Computed values

Compound & System & Functional & Remark & Result \\
\hline
aqueous cleavage of the Si-O bond of Si(OH)3-OPO(OH)2 (a cluster model of phosphosilicate glass) by two HF & associative route in 1 M pre-associated etchant with 3 extra explicit solvent waters & LC-ωPBE-D3(BJ)/SMD//B3LYP-D4 & this method missed its lab check & maximum Gibbs energy rise from the reactants or any minimum to a later transition state at 25 °C 30.7 kJ mol⁻¹; common logarithm of the transition-state theory (TST) rate per bond per second with 1 molar pre-associated etchant at 25 °C 7.4 \\
the aqueous cleavage of the Si-Si bond of Si(OH)3-SiH2PH2 (a cluster model of phosphorus-doped silicon) by F⁻ & 3 further explicit waters, etchant at 1 mol/L, an alternative to the lowest path found, associative path & DLPNO-CCSD(T)/CBS//B3LYP-D4 plus ωB97M-V/SMD solvation & this method missed its lab check & maximum Gibbs energy rise from the reactants or any minimum to a later transition state at 25 °C 52.1 kJ mol⁻¹ \\
reaction of HF₂⁻ with Si(C₆H₅)(OH)₂-OSiH₃ in water that breaks the Si-O bond (cluster model of a low-k film or silane monolayer) & 3 extra explicit H2O, [etchant] = 1 M, associative pathway & ωB97M-V/C-PCM//B3LYP-D4 & this method missed its lab check & maximum Gibbs energy rise from the reactants or any minimum to a later transition state at 25 °C 51.8 kJ mol⁻¹; log10 of the pseudo-first-order Eyring rate constant per bond in s⁻¹ at 25 °C and 1 mol/L etchant 3.7 \\
aqueous cleavage of the Si-Sb bond of SiH2(OH)-SbH2 (a cluster model of antimony-doped silicon) by F⁻ with NH4⁺ & associative route in 1 M pre-associated etchant with 3 extra explicit solvent waters & ωB97M-V/C-PCM//B3LYP-D4 & this method missed its lab check; the vibrations don't confirm a saddle & maximum Gibbs energy rise from the reactants or any minimum to a later transition state at 25 °C 38.3 kJ mol⁻¹; common logarithm of the transition-state theory (TST) rate per bond per second with 1 molar pre-associated etchant at 25 °C 6.1 \\